Q: What does r²SCAN molecular dynamics give for the recoil ejection of W from the surface of initially bare W(110), then modified (added O: 3.5 per nm²) (kick along the outward normal to the W atom, which has 10 W-W and 1 W-O bonds to the surface and lies 1.15 Å below the highest atom, 0.85 nm² cell at 0 K, one trajectory after a recoil of 12.17 eV)?
A: The spin moment inside the atomic spheres of the tungsten at 155.31 fs is 4.25 μ_B, the spin moment inside the atomic spheres of the tungsten at 209.31 fs is 4.48 μ_B and the spin moment inside the atomic spheres of the tungsten at 275.31 fs is 4.52 μ_B.